Calculated properties

Calculations on the reaction N-H* + Y(MeCp)3 → N-Y(MeCp)2* + MeCpH (first ligand exchange) on NH$_2$/NH-terminated β-Si$_3$N$_4$(0001) (6.0 and 6.0 nm⁻², respectively) (cell area 1.50 nm²) with rev-vdW-DF2//r²SCAN+rVV10 (remark: not checked against measurements) yield a reactant adsorption energy (negative if bound) of -0.92 eV, a final-state energy with the by-product desorbed, referenced to the isolated reactants of 0.58 eV, an energy of reaction ΔE$_r$ at the most favourable site studied (reactants and products both separated) of 0.32 eV, a reaction energy ΔE from non-interacting reactants to adsorbed products, desorption not included of 0.05 eV and an energy cost of releasing the product molecule from the surface into the gas phase of 0.53 eV.